Simulation summary

compound; symmetry; case; method; electronic DOS in a window of about ±0.4 eV centered on the Fermi energy [states/eV per atom]
Al2Cu2HfPd2Zr; P-4m2; gallium-for-aluminum substitution (Ga_Al) (site 1 of 2), substitution level 1/8; SOGGA11; 0.411